First-principles data

DFT (PBEsol) run on Pt3GeS4 (Pmm2, No. 25), at the lattice parameters of Ni3GeS4 finished: density of states N(E) averaged over approximately E_F ± 0.2 eV = 0.440 states/eV per atom
DFT (PBEsol) run on CuNiCo (P3m1, No. 156), at 12 GPa finished: density of states N(E) averaged over approximately E_F ± 0.2 eV = 0.994 states/eV per atom, mean magnitude of the group velocity on the Fermi surface = 3.136 10⁵ m/s, near-E_F spin polarization = -65.13 %, highest spin magnetic moment among all atomic sites = 1.502 μB, magneto-crystalline anisotropy energy per atom (positive values indicate an easy axis) = 0.034 meV atom⁻¹, MAE density (easy axis if positive) = 0.541 MJ/m³
v2-sregTM run on CuV (P4/mmm, No. 123), at the lattice parameters of VNi finished: density of states N(E) averaged over approximately E_F ± 0.2 eV = 1.084 states/eV per atom, mean magnitude of the group velocity on the Fermi surface = 3.881 10⁵ m/s
LAK run on CaMoF6 (Fm-3m) finished: density of states N(E) averaged over approximately E_F ± 0.2 eV = 0.933 states/eV per atom, near-E_F spin polarization = 100 %, highest spin magnetic moment among all atomic sites = 1.764 μB
r2SCAN meta-GGA run on GaIr4Mn3 (Pmmm, No. 47) finished: density of states N(E) averaged over approximately E_F ± 0.2 eV = 0.733 states/eV per atom, near-E_F spin polarization = 21.77 %, highest spin magnetic moment among all atomic sites = 3.442 μB
BEEF-vdW run on Co6Ru (C2/m, No. 12) finished: density of states N(E) averaged over approximately E_F ± 0.2 eV = 1.466 states/eV per atom, near-E_F spin polarization = -29.86 %, highest spin magnetic moment among all atomic sites = 1.626 μB
HSE06 hybrid DFT run on AuNi2Zr5 (P-4m2, No. 115) finished: density of states N(E) averaged over approximately E_F ± 0.2 eV = 0.439 states/eV per atom
r2SCAN+rVV10 run on Ca2NiN2 (C2/m), -1% uniaxial strain along [010] finished: density of states N(E) averaged over approximately E_F ± 0.2 eV = 0.261 states/eV per atom, elastic strain energy = 0.890 meV atom⁻¹, uniaxial stress (tension positive) = -1.925 GPa
r2SCAN+D3(BJ) run on VW2Se4Te2 (P3m1, No. 156), (0001) plane strained biaxially by -3% finished: density of states N(E) averaged over approximately E_F ± 0.2 eV = 0.181 states/eV per atom, near-E_F spin polarization = -90.91 %, highest spin magnetic moment among all atomic sites = 1.003 μB
r2SCAN meta-GGA run on Al2RhRu2Ta (P4mm, No. 99) finished: density of states N(E) averaged over approximately E_F ± 0.2 eV = 0.426 states/eV per atom
r2SCAN meta-GGA run on vanadium digermanide (VGe2) (P6222, No. 180) finished: density of states N(E) averaged over approximately E_F ± 0.2 eV = 0.595 states/eV per atom, relative energy E_rel vs. the MoSi2-type polymorph = -47.29 meV atom⁻¹
DFT-LDA run on Ni5Co3 (I-4m2, No. 119), at the lattice parameters of Rh3Ni5 finished: density of states N(E) averaged over approximately E_F ± 0.2 eV = 1.422 states/eV per atom, near-E_F spin polarization = -78.36 %, highest spin magnetic moment among all atomic sites = 1.726 μB
HSE06 hybrid DFT run on Ga2AuRh4Fe (P4/mmm, No. 123), (001) plane strained biaxially by +3% finished: density of states N(E) averaged over approximately E_F ± 0.2 eV = 0.273 states/eV per atom, near-E_F spin polarization = -37.36 %, highest spin magnetic moment among all atomic sites = 3.683 μB
AM05 run on Zn2LaSbAs (P4/nmm, No. 129) finished: density of states N(E) averaged over approximately E_F ± 0.2 eV = 0.385 states/eV per atom
HISS+SOC run on SnNi2La2SiAs2 (P4mm, No. 99), (001) plane strained biaxially by +0.5% finished: density of states N(E) averaged over approximately E_F ± 0.2 eV = 0.425 states/eV per atom
r2SCAN+SOC run on palladium ditelluride (PdTe2) (P-3m1, No. 164), (10-10) plane strained biaxially by -1.5% finished: density of states N(E) averaged over approximately E_F ± 0.2 eV = 0.481 states/eV per atom, mean magnitude of the group velocity on the Fermi surface = 6.065 10⁵ m/s, elastic strain energy = 3.024 meV atom⁻¹, avg. in-plane stress (+ = tension) = -1.279 GPa
DFT (PBEsol) run on Ge4SiC (P3m1, No. 156) finished: density of states N(E) averaged over approximately E_F ± 0.2 eV = 0.147 states/eV per atom
AM05 run on tungsten semicarbide (W2C) (P-31m, No. 162), under uniaxial strain of +1.6% in the [0001] direction finished: density of states N(E) averaged over approximately E_F ± 0.2 eV = 0.587 states/eV per atom, elastic strain energy = 3.478 meV atom⁻¹, uniaxial stress (tension positive) = 5.389 GPa
WC run on Pt2Si3 (P63/mmc, No. 194) finished: density of states N(E) averaged over approximately E_F ± 0.2 eV = 0.294 states/eV per atom
DFT (PBEsol) run on ZnAuSb (P63mc), -3% biaxial strain in the (0001) plane finished: density of states N(E) averaged over approximately E_F ± 0.2 eV = 0.431 states/eV per atom, avg. in-plane stress (+ = tension) = -2.508 GPa
DFT (PBEsol) run on TeO2Br2 (P4/mmm, No. 123) finished: density of states N(E) averaged over approximately E_F ± 0.2 eV = 0.678 states/eV per atom
DFT (PBEsol) run on CuMn2C (R-3m, No. 166) finished: density of states N(E) averaged over approximately E_F ± 0.2 eV = 0.711 states/eV per atom, mean magnitude of the group velocity on the Fermi surface = 2.972 10⁵ m/s, near-E_F spin polarization = -6.98 %, highest spin magnetic moment among all atomic sites = 2.137 μB
rev-vdW-DF2 run on Sn3SSe3Te2 (P3m1) finished: density of states N(E) averaged over approximately E_F ± 0.2 eV = 0.328 states/eV per atom
r2SCAN meta-GGA run on Cu4NiRh5 (P3m1, No. 156), at the lattice parameters of Co5NiCu4 finished: density of states N(E) averaged over approximately E_F ± 0.2 eV = 1.000 states/eV per atom
MS-PBEl run on Co7Zr (P-6m2, No. 187) finished: density of states N(E) averaged over approximately E_F ± 0.2 eV = 0.903 states/eV per atom, near-E_F spin polarization = -62.90 %, highest spin magnetic moment among all atomic sites = 1.776 μB
rev-vdW-DF2 run on Re2NbS4Se2 (P3m1, No. 156) finished: density of states N(E) averaged over approximately E_F ± 0.2 eV = 0.776 states/eV per atom
r2SCAN meta-GGA run on Hg4AuAgZr2 (Amm2, No. 38) finished: density of states N(E) averaged over approximately E_F ± 0.2 eV = 0.538 states/eV per atom
HSE06 hybrid DFT run on AlRh4Nb (F-43m, No. 216), at the lattice parameters of NbCo4Al finished: density of states N(E) averaged over approximately E_F ± 0.2 eV = 0.497 states/eV per atom, G_H = 192.6 GPa, Young's modulus (Voigt–Reuss–Hill average) = 526.4 GPa, second-order elastic constant C11 = 873.0 GPa, second-order elastic constant C12 = 550.4 GPa, second-order elastic constant C44 = 216.8 GPa
AM05 run on GaAgY (C2/m, No. 12) finished: density of states N(E) averaged over approximately E_F ± 0.2 eV = 0.511 states/eV per atom
DFT (PBEsol) run on NbCo3Ge2 (P4/mmm) finished: density of states N(E) averaged over approximately E_F ± 0.2 eV = 0.741 states/eV per atom, near-E_F spin polarization = 4.29 %, highest spin magnetic moment among all atomic sites = 0.434 μB
r2SCAN meta-GGA run on MnMoVGe (F-43m, No. 216) (remark: not the ground state; doubtful) finished: density of states N(E) averaged over approximately E_F ± 0.2 eV = 0.550 states/eV per atom, mean magnitude of the group velocity on the Fermi surface = 2.728 10⁵ m/s, near-E_F spin polarization = -80.99 %, highest spin magnetic moment among all atomic sites = 2.697 μB
DFT-LDA run on IrCuMo4WTa (Pmm2, No. 25) (remark: doubtful: the average over energy may be far from the value at the Fermi level itself, and can even change the other way) finished: density of states N(E) averaged over approximately E_F ± 0.2 eV = 1.135 states/eV per atom